DFT results

| Compound | Symmetry | System | Theory | WF [eV] |
|---|---|---|---|---|
| Li9Co8Al19 (11-24) | P-31m | spin-unpolarized | DFT-r2SCAN | 3.8 |
| ZrIrSi | Pnma | (112) surface | DFT-r2SCAN | 4.2 |
| cherepanovite (RhAs) | - | (210) surface plane | DFT-r2SCAN | 5.0 |
| Ti2Fe3Zn (20-21) | P-3m1 | - | DFT-r2SCAN | 3.6 |
| Ga2Hf5N3 (01-12) | R-3m | - | DFT-r2SCAN | 3.4 |
| W3Os2SiC (100) | Fd-3m | - | DFT-PBEsol | 4.3 |
| Au5Zn (001) | C2/m | - | DFT (LDA) | 5.6 |
| Mg2Pt4Ge (001) | P4/mmm | - | DFT-r2SCAN | 5.1 |
| Sc7Pd40BeSn8 (001) | I4/mmm | - | DFT-r2SCAN | 4.7 |
| ZnScZr2N2 (10-10) | P63/mmc | - | DFT-r2SCAN | 3.3 |
| Mn2AlO6 | P42/mnm | (110) surface | DFT-r2SCAN | 7.2 |
| Zr2Si (211) | I4/mcm | - | r2SCAN+rVV10 | 4.1 |